{"formula": "Pd₆Au₅Cd", "sg": "P2/m", "xc": "MACE-MPA-0 (machine-learned potential)", "shear modulus (Hill average) [GPa]": 37.58, "Young's modulus (Hill average) [GPa]": 103.2, "Poisson's ratio (Hill average)": 0.373, "longitudinal speed of sound in a polycrystal [km/s]": 3.607, "transverse speed of sound in a polycrystal [km/s]": 1.625, "elastic Debye temperature [K]": 212.7}